crystal, space group, system, functional, remark, electron affinity [eV]
Cu2ZrS3, -, "neutral S vacancy defect (Vac_S) (next to 2 Cu and 2 Zr) in a sheet, 36 atoms per supercell", HISS, doubtful, 4.4
BaAu2SnS4(0 1 0), I222, slab thickness = 7.7 Å, r2SCAN, -, 4.0
In5NP3As(0 1 0), Cm, slab thickness = 6.1 Å, r2SCAN+D3(BJ), -, 4.2
Cs2Li3I5(0 1 0), C2/m, slab thickness = 7.0 Å, PBEsol, -, 1.8